Simulation summary

| compound | symmetry | system | method | remark | substitution energy E_sub [eV] |
|---|---|---|---|---|---|
| trigonal In3GaTe2Se2 | P3m1 | Bi substituting for Te (site 1 of 2), 1 in every 8 substituted | PET-OMat-S+D3(BJ) (machine-learned potential) | - | 1.38 |
| Pt5Au3 | I4/mmm | Ag substituting for Au (next to 4 Au and 8 Pt), 1 in 12 | PBE | - | -0.20 |
| cubic Ba2ZrSnO6 | Fm-3m | Cl substituting for O, 1 in every 24 substituted | PBEsol | doubtful: it includes the strain energy of another functional's geometry | 5.32 |
| tetragonal AgCuIn4 | I422 | Pt substituting for Ag, 1 in every 4 substituted | r2SCAN | doubtful: it includes the strain energy of another functional's geometry | -1.54 |
| Hf2ZrTiO8 | C222 | N substituting for O (next to 1 Hf, 1 Ti and 1 Zr), 1 in 32 | SevenNet-0 (machine-learned potential) | - | 4.81 |
| orthorhombic Cu3AsS4 | - | Si substituting for As, 1 in every 4 substituted | PBEsol | doubtful: it includes the strain energy of another functional's geometry | -2.01 |
| InTe | - | Zn substituting for In in a sheet, 1 in every 18 substituted | PET-OMat-S (machine-learned potential) | - | 0.31 |
| tetragonal Zr2CN | P4/mmm | Hf substituting for Zr (next to 2 C and 4 N), 1 in every 16 substituted | PBEsol | - | -0.07 |
| HgTi3 | Pm-3m | Ga substituting for Hg, 1 in 8 | PET-OMat-S (machine-learned potential) | - | -1.15 |
| trigonal PdTeSe | P3m1 | S substituting for Se, 1 in every 9 substituted | r²SCAN+rVV10 | doubtful: it includes the strain energy of another functional's geometry | 0.08 |
| Hf2SSe3 | P-3m1 | Bi substituting for S, 1 in 6 | LDA | doubtful: it includes the strain energy of another functional's geometry | 3.26 |
| KGaF4 | I-4m2 | Zn substituting for Ga, 1 in 5 | r2SCAN | doubtful | 4.12 |
| RbCuHfN2 | P-4m2 | Ag substituting for Cu, 1 in 6 | PBE | - | 1.37 |
| monoclinic GeSi5 | Cm | As substituting for Si (site 1 of 10), 1 in every 30 substituted | LAK | doubtful: it includes the strain energy of another functional's geometry | 0.57 |
| monoclinic Ge2Si3 | Cm | Al substituting for Si (site 4 of 6), 1 in every 18 substituted | PBEsol | - | 0.65 |
| triclinic InAl2Sb3 | P1 | Zn substituting for Al (site 4 of 4), 1 in every 8 substituted | PBEsol | doubtful: it includes the strain energy of another functional's geometry | 0.82 |
| tetragonal YGe2NbO8 | I-4 | In substituting for Ge (site 1 of 2), 1 in every 4 substituted | SCAN | doubtful: it includes the strain energy of another functional's geometry | 1.74 |
| rhombohedral Hf3ZrC3N | R3m | B substituting for C (site 3 of 3), 1 in every 12 substituted | AM05 | doubtful: it includes the strain energy of another functional's geometry | 1.05 |
| tetragonal La4BiSb | I4mm | Sn substituting for Sb, 1 in every 5 substituted | PET-MAD-S 1.6 (machine-learned potential) | - | 0.84 |
| triclinic Sn4S5Se3 | P1 | Cl substituting for S (site 5 of 5), 1 in every 10 substituted | vdW-DF-C09 | doubtful: it includes the strain energy of another functional's geometry | -0.75 |
| CaAl2Si2 | P-3m1 | Fe substituting for Al, 1 in 12 | PBE | - | 0.79 |
| trigonal Mg3S2Te | P3m1 | Al substituting for Mg (next to 1 S and 3 Te), 1 in every 12 substituted | PET-OMat-S (machine-learned potential) | - | 1.34 |
| monoclinic InAlN2 | Cm | C substituting for N (next to 3 Al and 1 In), 1 in every 16, with +1% equibiaxial strain parallel to (10-10) in the ordered crystal's frame | SevenNet-l3i5 (machine-learned potential) | - | 3.03 |
| CuP2 | P21/c | Zn substituting for Cu, 1 in 8 | PBE | - | 0.75 |